Calculated properties

We ran LDA on r2SCAN+rVV10 geometries on a slab model of the orthorhombic Pca21 HfO2 (111) surface (free-standing, 5 cation layers) (polar axis along c, 4 HF adsorbed on each surface per 45 Å² cell) (remark: not checked against measurements; some molecules are loosely bound and turn easily; sensitive to the arrangement of H) and found that its E_vac(P+ face) − E_vac(P− face) is -2.43 eV.
When *C2H2 → *CHC + *H on the Ni/Si-terminated NiSi(111) facet is calculated with optB88-vdW//rev-vdW-DF2 (remark: the same calculation in rev-vdW-DF2 missed its lab check), the forward barrier Ea,fwd, referenced to the adsorbed reactant is 1.90 eV and the ETS − E(gas-phase reactant) is -0.82 eV.
When atomic oxygen incorporated interstitially just below the Al-terminated (110) facet of Al3Ti (most stable subsurface site at depths of 2.15 to 5 Å, 1.4 O per nm²) is calculated with r2SCAN+rVV10 on rescaled rev-vdW-DF2 geometries (remark: the same calculation in rev-vdW-DF2 missed its lab check on pure metals), the absorption energy (O referenced to gas-phase H2O − H2, negative = exothermic) is -0.27 eV and the energy with respect to surface-adsorbed O is 1.78 eV.
We ran ωB97M-V//ωB97X-D3(BJ) on the gas-phase abstraction ZnCl2 + SiCl3 → ZnCl + SiCl4 and found that its Eckart tunneling correction factor for the highest transition state at 100 °C is 1, its Eckart tunneling correction factor for the highest transition state at 200 °C is 1, its Eckart tunneling correction factor for the highest transition state at 300 °C is 1 and its Eckart tunneling correction factor for the highest transition state at 400 °C is 1.